{"compound": "orthorhombic In5As3S3", "space_group": "Pmm2", "method": "r²SCAN+D4", "formation energy from the elements [eV atom⁻¹]": -0.5}
{"compound": "Hf3S4Te2", "space_group": "C2/m", "method": "rVV10", "formation energy from the elements [eV atom⁻¹]": -1.4}
{"compound": "monoclinic LaAlTe2", "space_group": "Pm", "method": "DFT (LDA)", "formation energy from the elements [eV atom⁻¹]": -1.1}
{"compound": "Li2Nb2Se3Te", "space_group": "P3m1", "method": "DFT-r2SCAN", "formation energy from the elements [eV atom⁻¹]": -1.1}
{"compound": "orthorhombic KCuSe", "space_group": "Cmcm", "method": "r²SCAN+D3(BJ)-ATM", "formation energy from the elements [eV atom⁻¹]": -0.7}
{"compound": "tetragonal MgGa2SiO6", "space_group": "I4/m", "method": "r²SCAN+D3(BJ)-ATM", "remark": "doubtful: it includes the strain energy of another functional's geometry", "formation energy from the elements [eV atom⁻¹]": -2.1}
{"compound": "BeCd3STe3", "space_group": "R3m", "method": "PET-OMat-S (machine-learned potential)", "formation energy from the elements [eV atom⁻¹]": -0.4}
{"compound": "monoclinic Ag2HgSiSeTe3", "space_group": "Cm", "method": "SG4", "formation energy from the elements [eV atom⁻¹]": -0.1}